Computed values

At the r2SCAN level, Li2Pb2Te3 (R-3m) shows a ΔH_f of -0.78 eV per atom.
According to HSE06, Sr6Si2C (I4/m) has a computed VBM–CBM gap of 0.00 eV.
At the r2SCAN level, Rb4TiO4 (I-4) shows a ΔH_f of -2.13 eV per atom.
According to PBE, Mg2Pd (Pnma) has an atomic volume of 18.0 A^3/atom.
According to HSE06+D3, ZnSb2F8 (C2/m) has an atomic volume of 14.4 A^3/atom.
At the r2SCAN+rVV10 level, zinc-blende CuCl (F-43m) shows a total magnetic moment per atom of 0.00 μ_B/atom.
According to r2SCAN, LiCu2VS4 (Fmm2) has a mean sound velocity (Debye average) of 2.14 km s⁻¹, a maximum sound velocity over all directions of 5.63 km s⁻¹, a slowest speed of sound in any crystal direction of 1.14 km s⁻¹, a polycrystalline acoustic impedance of 12.5 MRayl and a κ_min (Cahill, 300 K) of 0.59 W m⁻¹ K⁻¹.
At the r2SCAN level, PdTl2 (I4/mcm) shows a ρ_calc of 12.54 g cm⁻³ and a DOS(E_F) of 0.39 per eV per atom.
According to r2SCAN, Pd5Hg2Pb (P4/mmm) has a root mean square Fermi velocity of 4.30 10⁵ m/s and a ratio of the second-smallest to the smallest plasma frequency of 1.3.
At the PBEsol level, LiPtSb (F-43m) (wavelength: 633, thickness: 10) shows a yellowness (b*) of 36, a CIELAB chroma C*_ab of 36, a fraction of incident solar radiation absorbed by a flat surface of 26 %, a visible light transmittance of a film 10 nm thick of 63 %, a photon-energy span of the hyperbolic band of 0.00 eV and a variation of reflectance R with polarisation at 633 nm of 0 points.
According to r2SCAN, of the electrons alone, at long wavelengths, potassium aluminium tetrafluoride (KAlF4) (Amm2) has a refraction index of 1.369 and an optical birefringence of 0.015.
At the r2SCAN level, Y2Sc3S2 (I4/mmm) shows a total magnetic moment per atom of 0.00 μ_B/atom.